Within r²SCAN, the (111) surface of Cu4Au3Al (space group P4/mmm) is found to have a work function of 4.76 eV.

Within r²SCAN, the (100) surface of Hf2TiSi2 (space group P4/mbm) is found to have a work function of 3.77 eV.

The (310) surface of Pd5B2 (space group C2/c) was studied in RPBE, where its work function equals 4.70 eV.

Within r²SCAN, the (116) surface of Ca2Pt7InAs3 (space group I-4m2) is found to have a work function of 4.51 eV.

Within r²SCAN+rVV10, an antiperovskite InLa3O(110) slab (space group Pm-3m, No. 221) is found to have a work function of 2.79 eV.

The (210) surface of A15 W3Si (space group Pm-3n) was studied in r²SCAN, where its work function equals 4.60 eV.

a Cd7Hg8O16Y(120) slab (space group C2/m, No. 12) was studied in r²SCAN, where its work function equals 3.61 eV.

a TaW3(331) slab (space group Fm-3m, No. 225) was studied in r²SCAN+rVV10, where its work function equals 4.50 eV.

a Nb6SbTa(211) slab (space group Pm-3, No. 200) was studied in PBEsol, where its work function equals 3.95 eV.

a CoRu5Sc6(112) slab (space group Immm, No. 71) was studied in r²SCAN, where its work function equals 3.69 eV.

an AlAu2Ti(331) slab (space group Fm-3m, No. 225) was studied in PBEsol, where its work function equals 4.55 eV.

Within r²SCAN, a Hf3InN(010) slab (space group Cmcm, No. 63) is found to have a work function of 4.81 eV.

Within r²SCAN, the (001) surface of MgNiIn (space group Fddd) (no spin) is found to have a work function of 3.60 eV.

Within r²SCAN, the (001) surface of CaMn2Ge2 (space group I4/mmm) is found to have a work function of 2.63 eV.

an As2CdSn2(01-12) slab (space group R-3m, No. 166) was studied in r²SCAN+rVV10, where its work function equals 4.26 eV.

Within r²SCAN, the (100) surface of GdMgNi4 (space group F-43m) is found to have a work function of 4.01 eV.

an ε-nickel nitride(11-22) slab (treated as non-magnetic) was studied in r²SCAN, where its work function equals 4.70 eV.

Within r²SCAN, a La3N6Ti2(114) slab (space group I4/mmm, No. 139) is found to have a work function of 2.54 eV.

Within r²SCAN+rVV10, a NiOsSb4(110) slab (space group C2/m, No. 12) (treated as non-magnetic) is found to have a work function of 4.79 eV.

When V (bcc, Im-3m) is measured, the work function is 4.3 eV (photoelectric emission). Within r²SCAN, a bcc vanadium(411) slab is found to have a work function of 3.81 eV.

Within r²SCAN, an AlFe6Ga2(01-13) slab (space group P-3m1, No. 164) is found to have a work function of 4.59 eV.

The (10-11) surface of Y2Co17 (space group R-3m) was studied in r²SCAN, where its work function equals 3.84 eV.

The (011) surface of K3Au5Pb (space group Imma) was studied in r²SCAN, where its work function equals 2.87 eV.

Within r²SCAN, an Er2Sn4Zr3(30-2) slab (space group P21/c, No. 14) is found to have a work function of 3.81 eV.